{"formula": "clean RuAl(110) surface", "case": "surface Ru atom (bonded to 6 Al and 4 Ru, and to F of the adsorbate; level with the adsorbate-free surface's top heavy atom; one of 2 alike) beside reacted SF6 (split into F3S (on Ru), 2 × F (on Al and Ru) and F (on Al)), 1.00 nm⁻² coverage", "xc": "r²SCAN+rVV10", "remark": "other products may be lower", "shortest bond length Ru-Al [Å]": 2.50, "longest bond length Ru-Al [Å]": 2.69, "shortest bond length Ru-Ru [Å]": 2.95, "longest bond length Ru-Ru [Å]": 3.05, "bond length Ru-F (to the adsorbate) [Å]": 2.30}